| Compound | Space group | Theory | Electron effective mass [electron masses] |
|---|---|---|---|
| P1 Ru1 Ta1 | F4̄3m | LAK | 0.31 |
| Au1 Cu1 Rb2 S2 | C2/m | DFT (PBEsol) | 0.33 |
| Fr1 Sc1 Te2 | P6₃/mmc | DFT (PBEsol) | 0.52 |
| Mg1 Se3 Zn2 | I4̄m2 | DFT (r2SCAN) | 0.15 |